crystal	space group	case	functional	remark	result
LaYCu2S4	P-3m1	-	HSE	-	calculated electronic band gap 3.02 eV
InHCl	I4/mmm	under an applied pressure of 6 GPa	evGW@r²SCAN	-	calculated minimum vertical band gap 4.081 eV
SnSi6C7	I-4m2	-	GGA-PBEsol	-	volume per atom 11.0 Å³/atom
Rb3TaSe2Po2	Fmm2	-	PET-MAD-S 1.6 (machine-learned potential)	-	bulk modulus K 14 GPa
Na2Bi2O2SSe	P4mm	-	r²SCAN+D3(BJ)	-	volume per atom 18.8 Å³/atom
α-aluminum arsenate	-	biaxial ε∥ = -0.75%, (0001) plane	GGA-PBEsol	without LO-TO splitting	maximum zone-center phonon frequency (no LO-TO splitting) 992 cm-1
ordered Si0.5Sn0.5	P6_3mc	biaxial ε∥ = +2%, (0001) plane	HSE	-	cell parameter a 4.331 angstrom; cell length c 27.56 angstrom; calculated density 4.357 g/cc; average nearest-neighbor distance 2.609 angstrom; shortest bond length from Sn to its first coordination sphere 2.604 angstrom; largest Sn–ligand distance in the first coordination shell 2.637 angstrom
CsAlS2	C2/c	uniaxial strain ∥ [010]: +2.4%	sX-LDA	-	calculated electronic band gap 3.77 eV
MgAlInSe4	Imma	-	GGA-PBEsol	-	enthalpy of formation -0.82 eV atom⁻¹
LaIr	Cmcm	-	GGA-PBEsol	-	volume per atom 23.1 Å³/atom
wurtzite magnesium sulfide	-	-	r²SCAN	-	isotropic average of the lattice thermal conductivity tensor at 300 K 40.52 W/m-K; κL perpendicular to c at 300 K 40.10 W/m-K; lattice contribution to the c-axis thermal conductivity at 300 K 41.35 W/m-K; isotopically pure lattice thermal conductivity κ_pure at 300 K, averaged over x, y and z 43.00 W/m-K
BaIr2Si2	I4/mmm	-	GGA-PBEsol	-	ab-plane electron-phonon resistivity at 300 K 27.81 μΩ cm; ρph(300 K) along c 11.16 μΩ cm; electron-phonon mass enhancement parameter λ 0.189; electron MFP at 300 K 14.45 nm
ordered K2NaAs0.5P0.5	P-6m2	-	PET-OMat-S+D3(BJ) (machine-learned potential)	-	min. optical phonon freq. at Γ (imag. as negative) 60.26 cm-1
Ba2Sr2ZnAu	P-4m2	-	r²SCAN+D4+SOC	-	enthalpy of formation -0.24 eV atom⁻¹
LaFe2Al	R-3m	-	mBEEF	-	enthalpy of formation -0.15 eV atom⁻¹
Na	Im-3m	-2.25% biaxial strain in the (111) plane	r²SCAN+D3(BJ)-ATM	-	in-plane ρλ product 13.68 10⁻¹⁶ Ω m²; ρ × λ parallel to the c axis 13.74 10⁻¹⁶ Ω m²; average in-plane stress (tensile positive) -0.395 GPa